## Ti2ZrMoC4 in R3m, neutral C vacancy (next to 3 Mo and 3 Ti), 32-atom cell
HISS results
remark: doubtful: the average over energy may be far from the value at the Fermi level itself, and can even change the other way
N(E) within ~0.4 eV of EF: 0.200 states/eV per atom

## Zr8Al4CN3 in P-3m1, lead incorporated on the aluminum sublattice (PbAl) (site 2 of 2), 1 out of 12
DFT-HSE06 results
N(E) within ~0.4 eV of EF: 0.307 states/eV per atom

## D019 MoCo3 in P63/mmc
BEEF-vdW results
N(E) within ~0.4 eV of EF: 0.889 states/eV per atom
spin polarisation in the vicinity of the Fermi level: -3.39 %
largest atomic spin magnetic moment: 0.392 μB

## W2Si in Fddd
HISS results
N(E) within ~0.4 eV of EF: 0.344 states/eV per atom

## In7AsSb6 in Cm
HISS results
N(E) within ~0.4 eV of EF: 0.044 states/eV per atom

## SnSi5 in Cmc21
DFT-PBEsol results
N(E) within ~0.4 eV of EF: 0.079 states/eV per atom

## ScPt2Ag in I4/mmm, cadmium incorporated on the silver sublattice (CdAg), 1 out of 8
DFT-HSE06 results
N(E) within ~0.4 eV of EF: 0.271 states/eV per atom

## RuCo2Ni2Al5 in Cm, silver incorporated on the cobalt sublattice (AgCo) (14-fold site), 1 out of 6
DFT-r2SCAN results
N(E) within ~0.4 eV of EF: 0.267 states/eV per atom
spin polarisation in the vicinity of the Fermi level: 0.00 %
total spin moment per cell: 5.917 μB
largest atomic spin magnetic moment: 1.139 μB

## L12 AuCu3 in Pm-3m, silver incorporated on the copper sublattice (AgCu), 1 out of 24
DFT (LDA) results
N(E) within ~0.4 eV of EF: 0.289 states/eV per atom

## Y8GeTe3Se3 in R-3m, iodine incorporated on the tellurium sublattice (ITe), 1 out of 6
optPBE-vdW results
N(E) within ~0.4 eV of EF: 0.475 states/eV per atom

## SrLaIr4Ge4 in P4/mmm, As substituting for Ge (site 1 of 2), 1 in 16
DFT-PBEsol results
N(E) within ~0.4 eV of EF: 0.387 states/eV per atom

## Cr3Ir in Pm-3n, Sn substituting for Ir, 12.5% Sn
optB88-vdW results
N(E) within ~0.4 eV of EF: 1.310 states/eV per atom